ZrSnPo in P4/nmm / r²SCAN+rVV10 / main component V_zz of the EFG tensor at Po -2.87 ×10²¹ V/m² / asymmetry parameter of the electric field gradient at Po 0.00